Simulation summary

Ni3Pt5Pd6Al2 in C2; r²SCAN; average distance d_avg from Pt to the 12 nearest atoms: 2.717 Å; average distance d_avg from Ni to the 12 nearest atoms: 2.705 Å
Fe3Pd3PtNi2 in Cm; r²SCAN; average distance d_avg from Pt to the 12 nearest atoms: 2.677 Å; average distance d_avg from Pd to the 12 nearest atoms: 2.660 Å
Nb8NiPt3 in C2/m; r²SCAN; average distance d_avg from Pt to the 12 nearest atoms: 2.833 Å; average distance d_avg from Ni to the 12 nearest atoms: 2.820 Å
Ir16NiPt in C2/m; r²SCAN; average distance d_avg from Pt to the 12 nearest atoms: 2.739 Å; average distance d_avg from Ni to the 12 nearest atoms: 2.709 Å
Ti4Cu2AlPt3 in Amm2; GGA-PBEsol; average distance d_avg from Pt to the 12 nearest atoms: 2.745 Å
RePt3Fe4 in Fmm2; GGA-PBEsol (remark: not the ground state; doubtful); average distance d_avg from Pt to the 12 nearest atoms: 2.647 Å
Co4Pd3Pt3Ni2 in P1; GGA-PBEsol; average distance d_avg from Pt to the 12 nearest atoms: 2.650 Å
PdPt5AlIn in Immm; r²SCAN; average distance d_avg from Pt to the 12 nearest atoms: 2.794 Å